In5N2PAs2 (No. 160), (0001) plane strained biaxially by +2.4%, remaining dimensions unchanged
functional: LDA
density of states within about 0.2 eV of the Fermi level: 0.095 states/eV per atom

CuPO4 (I-4)
functional: r2SCAN
formation energy: -1.6 eV/atom

ZnSbP (I212121)
functional: vdW-DF3-opt2
density of states within about 0.2 eV of the Fermi level: 0.018 states/eV per atom

Ta2Ge3 (I4/mmm)
functional: r2SCAN
theoretical band gap: 0.0 eV

LuSc3N4 (P-6m2)
functional: PBEsol
remark: without LO-TO splitting
highest zone-center phonon frequency: 613 cm-1

ordered AgIn0.5Al0.5Se0.5S1.5 (No. 1)
functional: PET-OMat-S (machine-learned potential)
bulk modulus: 54 GPa

Rb2AuBr (No. 63)
functional: HSE06
formation energy: -1.1 eV/atom

HfNbNi (No. 129)
functional: HSE06
density of states within about 0.4 eV of the Fermi level: 0.613 states/eV per atom

TiCo2Al2 (No. 139), pressurized to 6 GPa
functional: HSE06
remark: doubtful: it relaxed to a cell whose proportions differ from the given one's by over 8%
lowest optical phonon at the zone centre (negative if imaginary): 177.7 cm⁻¹

Ta2Ti2MoP5 (P-6m2)
functional: SCAN
net magnetic moment: 0.2 μB/atom

Ag (Fm-3m), +0.8% uniaxial strain along [111]
functional: PBEsol
resistivity times mean free path, ρλ (in the basal plane): 8.387 10⁻¹⁶ Ω m²
resistivity times mean free path, ρλ (along c): 8.448 10⁻¹⁶ Ω m²
energy relative to the unstrained cell: 0.405 meV/atom
uniaxial stress, positive in tension: 1.131 GPa

NaTaOCl4 (No. 5)
functional: HSE06+D3(BJ)
remark: doubtful
hole mass (harmonic mean over directions): 2.620 m_e